rev-vdW-DF2 predicts that the band of the antisymmetric deformation of CH3 bonded to C (2 modes per cell) at the reacting site after the step Si-H* + Si(nPr)(OMe)3 → Si-Si(nPr)(OMe)2* + MeOH on H-passivated Si(100)-2×1 surface made up of H–Si–Si–H dimers (1.2 nm² cell) (remark: the product may have lower forms) has an intensity-weighted band centre (harmonic) of 1443 1/cm.

r2SCAN+rVV10 predicts that the band of the bend of OH bonded to Si (mixed with the Si-O stretch of OH bonded to Si; motion of the slab's own bonds; one mode per cell) at the reacting site after the step O-H* + (O)2HfCl2* → (O)3HfCl* + HCl (earlier: HfCl4 binds at O-H and loses Cl as HCl, then the grafted group loses Cl as HCl to another O-H) on amorphous SiO<sub>2</sub> slab bearing 4.1 OH per square nanometer of surface (1.5 nm² cell) (remark: such values missed their lab check in r2SCAN+rVV10; one small patch, and a learned potential made the glass; the product may have lower forms; less sure, as it couples to atoms that were held) has a harmonic vibrational frequency of 851 1/cm.